formula	symmetry	system	method	result
Zr3SnS8	-	sheet	HSEsol	electron affinity χ 6.3 eV
Co1 Fe1 Ni1	Imm2, No. 44	[100] axis strained uniaxially by -1%	DFT (PBEsol)	mean atomic volume 11 Å^3/atom